Calculated properties

At the r2SCAN meta-GGA level, Al1 La2 O6 Y1 (P2₁/c) (remark: doubtful) shows a conduction-band effective mass of 2.28 m₀.
According to rev-vdW-DF2, an atomically thin sheet of Ga3 In3 Se4 Te2 (Cm) (1 layer) has a conduction-band effective mass of 0.16 m₀.
According to TM, ZnVO3 (Cmcm) has a conduction-band effective mass of 1.47 m₀.
According to rVV10, a sheet of WMo4S10 (Cm) (2 layers) has a conduction-band effective mass of 0.47 m₀.